First-principles data

Calculations on a Cl_{Si} center in Si (charge +2, spin 1/2, about C2v symmetry, nucleus: Si with 4 Si at 2.35 to 2.37 Å, 3.54 Å from the atom with the most spin, mean of 4 alike) with PBEsol on HSE06 geometries (remark: another electronic state than HSE06's; the isotropic part lacks core polarization) yield a Fermi-contact hyperfine coupling a for silicon-29 of -1.45 MHz and an A_dip(²⁹Si) (A∥ = A_iso + 2A_dip) of -0.75 MHz.